Calculated properties

PBEsol run on Al₂Co₂Ti in I4mm, (110)-oriented surface, 4.0 Å thick layer finished: density of states within about 0.2 eV of the Fermi level = 0.987 states/eV per atom
PBE run on TiHfGe₂Si₂ in C2, (100)-oriented surface, 4.3 Å thick layer finished: density of states within about 0.2 eV of the Fermi level = 0.653 states/eV per atom
PBEsol run on TiHfB₂ in Pmn2₁, (100)-oriented surface, 4.7 Å thick layer finished: density of states within about 0.2 eV of the Fermi level = 0.842 states/eV per atom
LDA run on Pt2GeSi in Pmn21, (100) surface, 5.4 Å film finished: density of states within about 0.2 eV of the Fermi level = 0.474 states/eV per atom
PBEsol+D3(BJ) run on C16 CuAl₂, (100)-oriented surface, 6.1 Å thick layer (remark: doubtful) finished: density of states within about 0.2 eV of the Fermi level = 0.422 states/eV per atom
LDA run on WTaS₂Te₂ in Cm, 2D slab, 2-layer stack finished: density of states within about 0.2 eV of the Fermi level = 0.671 states/eV per atom
PBE run on CoIr, (001)-oriented film, thickness ≈ 9 Å, indexed as {311} in the underlying cubic cell, Pt substituted for the outermost Ir finished: density of states within about 0.2 eV of the Fermi level = 1.459 states/eV per atom, spin polarisation near the Fermi level = -41.19 %, largest spin moment on one atom = 1.846 μB
PBE run on GaAg₂Li in Fm-3m, (110)-oriented surface, 6.8 Å thick layer (remark: doubtful) finished: density of states within about 0.2 eV of the Fermi level = 0.386 states/eV per atom